Computed values

compound	symmetry	functional	heat of formation [eV per atom]	expt.
Mg2Hf3	P-3m1	DFT-r2SCAN	0.06	-
Be2SiO4	R-3	DFT-r2SCAN	-3.01	formation enthalpy = -2146 kJ/mol (trigonal, 298 K)
Tl3SbO3	P-3m1	r2SCAN+rVV10	-0.94	-
LuOsB₄	Cmmm	DFT-r2SCAN	-0.63	-
Li₃TcO₅	P1	r2SCAN+rVV10	-1.87	-
ThTeCl₂	P2₁/m	r2SCAN+D4	-2.12	-
Ti₂CBi₂	R3̄m	DFT (LDA)	-0.54	-
β-lithium sulfate	-	DFT-r2SCAN	-2.04	formation enthalpy = -1437.2 kJ/mol (monoclinic, 298 K)
In₂BP₃O₁₂	P6₃/m	DFT-r2SCAN	-2.32	-
CsTa₃SnSb₄	P6/mmm	r2SCAN+rVV10	-0.30	-
YZrAs	P4/nmm	DFT-PBE	-1.01	-
Rb₄TiO₄	P4̄2₁c	DFT-r2SCAN	-2.18	-
Ra₃BiBO₃	P4̄2₁m	r2SCAN+rVV10	-2.37	-
TlTcO4Cl2	I-4	r2SCAN+rVV10	-1.05	-
PuPdSi₃	I4mm	DFT-r2SCAN	-0.58	-
Pb₅Zn₂F₁₄	Cmce	DFT-r2SCAN	-2.56	-